First-principles data

Q: What does r2SCAN give for Ti2Co6B (Fm-3m)?
A: The N(E) within ~0.2 eV of E_F is 0.261 states/eV per atom, the spin polarization near the Fermi level is -81.42 % and the highest spin moment of any atom is 0.751 μ_B.